Computed values

1. LiMgSc8Au2Zn4 (P2/m): r²SCAN crystal density 5.565 g/cc, average nearest-neighbour interatomic distance 2.859 Å, cell parameter a 8.298 Å, lattice parameter b 4.786 Å, c 8.335 Å, conventional unit-cell parameter β 109.4 deg
2. CsSnBr3 (P4/mbm), (001) biaxial strain, ε = +3%: GGA-PBEsol computed band gap Eg 0.52 eV
3. Ca2CdSbBi (Cmc21): MACE-MPA-0 (machine-learned potential) bulk modulus 35 GPa
4. Ag8Ni (I4/mmm), under biaxial strain of +3% in the (001) plane, other dimensions fixed: LDA computed band gap Eg 0.00 eV
5. PtNi4 (I4/m), (001) biaxial strain, ε = +1.6%: PBEsol+SOC average DOS within approximately ±0.2 eV of the Fermi level 1.583 states/eV per atom, maximum local spin moment 0.615 Bohr magnetons, maximum absolute local orbital moment 0.104 Bohr magnetons
6. Fe2Co4AlSi (P4/nmm): r²SCAN V/N 11.1 A^3/atom
7. NaMnAsO4 (I-4): MVS (remark: doubtful) harmonic mean of the directional hole effective masses 5.189 m0
8. AgInTe2 (Amm2): HSE (remark: doubtful: it includes the strain energy of another functional's geometry) heat of formation -0.34 eV atom⁻¹; vs measured: AgInTe2 (I-42d): formation enthalpy -123 kJ/mol
9. Zr3CN2 (P-6m2): LDA (remark: doubtful: it includes the strain energy of another functional's geometry) heat of formation -1.66 eV atom⁻¹
10. Mn4AuC2As (P-6m2): r²SCAN+rVV10 V/N 11.7 A^3/atom
11. CoNiSi4 (Pmmn): GGA-PBEsol average DOS within approximately ±0.4 eV of the Fermi level 0.195 states/eV per atom
12. PdNi3Au3In3 (P3m1): revTPSS (remark: doubtful: the average over energy may be far from the value at the Fermi level itself, and can even change the other way) average DOS within approximately ±0.2 eV of the Fermi level 0.519 states/eV per atom
13. Cs2MnF4 (I4/mmm): r²SCAN G_VRH 15.78 GPa, Hill Young's modulus EH 41.78 GPa, second-order elastic constant C11 71.31 GPa, second-order elastic constant C12 28.62 GPa, second-order elastic constant C13 23.91 GPa, second-order elastic constant C33 62.24 GPa
14. LuVN2 (P63/mmc): PET-OMAD-S (machine-learned potential) lowest zone-center optical phonon frequency (negative if imaginary) 82.22 cm-1
15. BaScO6I (P312): r²SCAN V/N 15.8 A^3/atom
16. C34H16 (P21/c), under biaxial strain of -2.25% in the (001) plane, other dimensions fixed: PBEsol+D3(BJ) harmonic mean of the directional hole effective masses 2.688 m0
17. ordered In0.875Al0.125As0.25Sb0.75 (Pm): PET-MAD-S 1.6 (machine-learned potential) G_VRH 22.72 GPa, Hill Young's modulus EH 58.67 GPa, Poisson's ratio (Voigt–Reuss–Hill average) 0.291, empirically predicted hardness HV 3.430 GPa, polycrystalline longitudinal sound velocity 3.757 km s⁻¹, isotropic aggregate VS 2.039 km s⁻¹
18. CoSnAl2 (Cmcm): LDA (remark: doubtful: it includes the strain energy of another functional's geometry) heat of formation -0.23 eV atom⁻¹
19. A7 P, (0001) biaxial strain, ε = -2%: MS-B86bl reflectance R at λ = 589 nm 59.07 %, RI at 589 nm 4.876, absorption index k at 589 nm 3.623, RI at 193 nm 1.380, absorption index k at 193 nm 3.329; vs measured: unstrained P (cubic): refractive index 2.12 (at 589 nm)
20. MgZrGa6 (Cm): HSE (remark: doubtful: it includes the strain energy of another functional's geometry) total-energy difference E − E(ordered P4/mmm) -2.544 meV/atom
21. wurtzite-stannite Cu2ZnSnS4, at 8 GPa: HSE cell parameter a 7.418 Å, lattice parameter b 6.443 Å, c 6.165 Å, crystal density 4.953 g/cc, average nearest-neighbour interatomic distance 2.261 Å, minimum first-shell distance around Zn 2.277 Å; vs measured: Cu2ZnSnS4 (tetragonal) at ambient pressure: density 4.49 g/cm³ (directly measured)
22. ordered Ga0.5Al0.5P (P3m1): GFN1-xTB (tight binding) V/N 21.9 A^3/atom
23. Pt2NiPdGe2 (P-4m2): GGA-PBEsol heat of formation -0.40 eV atom⁻¹
24. C10H2F4O2S (P-1): rVV10 heat of formation -0.50 eV atom⁻¹